Calculated properties

Co₅Pt₄ (I4/mmm, No. 139) by DFT-LDA (remark: doubtful: it includes the strain energy of another functional's geometry) → formation enthalpy -0.03 eV/atom
BaCaPCl (R3m, No. 160) by PET-MAD-S 1.6 (machine-learned potential) → formation enthalpy -1.94 eV/atom
ZnAl₂B₆ (P6/mmm, No. 191), P6/mmm-ordered, unlike-pair fraction 42% by DFT-LDA (remark: doubtful: it includes the strain energy of another functional's geometry) → formation enthalpy 0.04 eV/atom
KAuO₂ (Cmcm, No. 63) by optB86b-vdW (remark: doubtful: it includes the strain energy of another functional's geometry) → formation enthalpy -0.94 eV/atom
LiNa₂VSe₄ (I-42m, No. 121) by DFT-LDA (remark: doubtful: it includes the strain energy of another functional's geometry) → formation enthalpy -0.80 eV/atom
Nb2Mo2CN2 (Imm2) by r²SCAN → formation enthalpy -0.61 eV/atom
CaVS3 (Cmc21) by GGA-PBEsol → formation enthalpy -1.24 eV/atom
Ca₂GaSe₄ (P2₁/c, No. 14) by PET-OMat-S (machine-learned potential) → formation enthalpy -1.30 eV/atom
In₂Al₅P₅Sb₂ (R3m, No. 160) by MACE-MPA-0 (machine-learned potential) → formation enthalpy -0.32 eV/atom
arsenopyrite-type RhSb₂ by N12 → formation enthalpy -0.52 eV/atom
ScVFe₂C (P4/mmm, No. 123) by OFR2 → formation enthalpy -0.07 eV/atom
PbCdSnTe₃ (P3m1, No. 156) by DFT-LDA (remark: doubtful: it includes the strain energy of another functional's geometry) → formation enthalpy -0.26 eV/atom
Sr2CoPd3Al4 (P-4m2) by PET-OMat-S (machine-learned potential) → formation enthalpy -0.60 eV/atom
Pb₅ZnS₃Te₃ (P3m1, No. 156) by SevenNet-l3i5 (machine-learned potential) → formation enthalpy -0.41 eV/atom
Cs2Zn2SbP (P-6m2) by AM05 (remark: doubtful: it includes the strain energy of another functional's geometry) → formation enthalpy -0.29 eV/atom
HgTa₂O₆ (P4₂/mnm, No. 136) by BEEF-vdW → formation enthalpy -2.26 eV/atom
BaSrZrTiO₆ (P4mm, No. 99) by r²SCAN → formation enthalpy -3.53 eV/atom
Au2HgGeS3Se (Cm) by HSE (remark: doubtful: it relaxed to a cell whose proportions differ from the given one's by over 8%) → formation enthalpy -0.16 eV/atom
AlGeNO₂ (Imma, No. 74) by TM → formation enthalpy -1.31 eV/atom
Ti₅Se₆Te₄ (P-3m1, No. 164) by r²SCAN (remark: doubtful: it includes the strain energy of another functional's geometry) → formation enthalpy -1.11 eV/atom
Pd₄GeSi (P4/mmm, No. 123) by MS-B86bl (remark: doubtful: it includes the strain energy of another functional's geometry) → formation enthalpy -0.58 eV/atom
Cd₂AlIn₃S₈ (R-3m, No. 166) by MACE-MPA-0+D3(BJ) (machine-learned potential) → formation enthalpy -0.80 eV/atom
Pb₂Te₃ (C2/c, No. 15) by GGA-PBEsol → formation enthalpy -0.22 eV/atom
CoRuF₆ (P312, No. 149) by r²SCAN → formation enthalpy -2.05 eV/atom
Hf5IrGa2 (I4/mmm) by MS-B86bl → formation enthalpy -0.41 eV/atom
Y₃N₂ (R-3m, No. 166) by HSE → formation enthalpy -1.42 eV/atom
La₂Ag₃Al₄Ge (P-4m2, No. 115) by HSE (remark: doubtful: it includes the strain energy of another functional's geometry) → formation enthalpy -0.45 eV/atom
HfRuGa₂ (Cmcm, No. 63) by SevenNet-0 (machine-learned potential) (remark: doubtful: it relaxed to a cell whose proportions differ from the given one's by over 8%) → formation enthalpy -0.51 eV/atom
Ba3La6Fe2Co (P-31m) by r²SCAN → formation enthalpy 0.24 eV/atom
PdNi3S4 (P-43m) by SOGGA → formation enthalpy -0.23 eV/atom
SrMgS₂O₈ (R-3, No. 148) by PBEsol+D3(BJ) (remark: doubtful: it includes the strain energy of another functional's geometry) → formation enthalpy -2.22 eV/atom
BaPt₂Si (Pmmn, No. 59) by r²SCAN → formation enthalpy -0.92 eV/atom